Simulation summary

DD-PBE0 on HSE06 geometries run on magnesium monoxide, Hg substitutional on Mg (HgMg), charge -1, spin 1/2, about Oh symmetry, nucleus: Mg with 6 O at 2.08 to 2.10 Å, 5.95 Å from the atom with the most spin, mean of 12 alike (remark: the isotropic part lacks core polarization) finished: ²⁵Mg isotropic hyperfine coupling constant = -0.66 MHz, b(²⁵Mg) = (A∥ − a)/2 = -0.02 MHz